DFT results

| formula | method | d_min(Ru_ads-Ru_surf) [Å] | shortest C–Ru bond length between adsorbate and surface [Å] | shortest O–Ru bond length between adsorbate and surface [Å] | largest Ru-C bond length inside the adsorbate [Å] | length of the longest C-C bond within the adsorbed species [Å] | largest C-O bond length inside the adsorbate [Å] |
|---|---|---|---|---|---|---|---|
| Ru(C2H5)Cp(CO)2 adsorbed on Ru(0001) | rev-vdW-DF2 | 2.81 | 2.07 | 2.13 | 2.36 | 1.51 | 1.26 |